First-principles data

RPBE gives a (010) slab of LiBC5 (Amm2) (thickness t = 15.3 Å) (remark: doubtful: the gap is so narrow that the bands may be crossed or inverted) a calculated direct band gap of 0.864 eV.

rVV10 predicts that neutral Va_W (next to 3 S and 3 Se) in W2Mo3S3Se7 (Cm) (30 atoms/cell) (remark: doubtful: it relaxed to a cell whose proportions differ from the given one's by over 8%) has a total magnetization of the cell of 0.109 μ_B and a highest spin moment of any atom of 0.037 μ_B.

DFT-PBEsol gives a (111) slab of L12 TiCo3 (Pm-3m) (thickness t = 10.2 Å) an average nearest-neighbor distance of 2.467 angstrom, a film thickness t from the outermost nuclear positions of 8.220 angstrom and a minimum interatomic distance of 2.450 angstrom.

HSE06@PBE predicts that a (001) slab of B1 silver chloride (thickness t = 10.9 Å) has a calculated E_gap of 2.55 eV. In the lab, bulk AgCl (rock-salt, Fm-3m) shows a band gap of 3.2 eV (300 K, indirect).